{"compound": "KScSe₂", "space_group": "R-3m", "method": "r2SCAN+D3(BJ)-ATM", "atomic volume [Å³/atom]": 25.7}